Computed values

With DD-PBE0 on HSE06 geometries, we obtain for Pt on Ga's site in InGaZnO4 [P2/m] (Ga and Zn ordered in rows, charge 0, spin 1/2, about Cs symmetry, nucleus: Pt with 5 O at 2.02 to 2.18 Å, part of the defect and with the most spin) (remark: transition-metal guests' couplings missed their lab check; much of the isotropic part may be the PAW potential's error; the orbital term is left out, and may be large) an average of the three principal values of the ¹⁹⁵Pt hyperfine tensor of 1011 MHz.
Calculations on an isolated pair of neutral H and Co atoms (lowest electronic state found) with scalar-relativistic r2SCAN yield a highest occupied molecular orbital (HOMO) energy at r = 0.6 Å of -5.50 eV, a highest occupied molecular orbital (HOMO) energy at r = 0.7 Å of -5.38 eV, a highest occupied molecular orbital (HOMO) energy at r = 0.8 Å of -3.49 eV, a highest occupied molecular orbital (HOMO) energy at r = 0.9 Å of -3.63 eV, a highest occupied molecular orbital (HOMO) energy at r = 1 Å of -5.10 eV and a highest occupied molecular orbital (HOMO) energy at r = 1.1 Å of -4.97 eV.